monoclinic calcium rhodium titanium oxide Ca₂RhTiO₆ (space group P2₁/c, #14) | HSE06 hybrid DFT | max abs(m) in Rh atomic spheres: 0.55 Bohr magnetons
olivine-type NiPO₄ | HSE06 hybrid DFT | max abs(m) in Ni atomic spheres: 1.06 Bohr magnetons
monoclinic rubidium rhenium oxide Rb₂ReO₄ (space group C2/m, #12) | HSE06 hybrid DFT | max abs(m) in Re atomic spheres: 0.30 Bohr magnetons
tetragonal strontium titanium iridium oxide Sr₄Ti₃IrO₁₂ (space group P4/m, #83) | HSE06 hybrid DFT | max abs(m) in Ir atomic spheres: 0.46 Bohr magnetons
Ce6WO12 (space group R-3) | HSE06 hybrid DFT | max abs(m) in Ce atomic spheres: 0.90 Bohr magnetons
Mg2CoWO6 (space group R3) | HSE06 hybrid DFT | max abs(m) in Co atomic spheres: 2.58 Bohr magnetons
rhombohedral rubidium potassium uranium fluoride RbK₂UF₆ (space group R3, #146) | HSE06 hybrid DFT | max abs(m) in U atomic spheres: 2.47 Bohr magnetons
K3CdNp2O9 (space group P-3m1) | HSE06 hybrid DFT | max abs(m) in Np atomic spheres: 0.98 Bohr magnetons
monoclinic sodium iron indium oxide Na₃FeIn₂O₆ (space group C2/m, #12) | HSE06 hybrid DFT | max abs(m) in Fe atomic spheres: 4.09 Bohr magnetons
trigonal rubidium zinc manganese fluoride Rb₃Zn₂MnF₉ (space group P-3m1, #164) | HSE06 hybrid DFT | max abs(m) in Mn atomic spheres: 4.28 Bohr magnetons
tetragonal lithium aluminum fluoride Li₂AlF₆ (space group P4₂/mnm, #136) | HSE06 hybrid DFT | max abs(m) in F atomic spheres: 0.22 Bohr magnetons
tetragonal (NH₄)₂MnCl₄·2H₂O (space group I-42m, #121) | HSE06 hybrid DFT | max abs(m) in Mn atomic spheres: 4.25 Bohr magnetons